Simulation summary

MgₓZn₁₋ₓO (x = 0.125)/CdₓZn₁₋ₓO (x = 0.25) heterostructure on a (101̄0) Mg₀.₁₂₅Zn₀.₈₇₅O substrate by HSE06+SOC (remark: this method failed a lab check: barrier for holes) → valence band offset of Mg₀.₁₂₅Zn₀.₈₇₅O with respect to Cd₀.₂₅Zn₀.₇₅O -0.165 eV
β-Ga₂O₃/β-AlInₓGa₁₋ₓO₃ (x = 0.5) heterostructure on a (2̄01) β-AlIn₀.₅Ga₀.₅O₃ substrate by a dielectric-dependent hybrid+SOC (remark: this method failed a lab check: barrier for holes) → valence band offset of β-Ga₂O₃ with respect to β-AlIn₀.₅Ga₀.₅O₃ -0.136 eV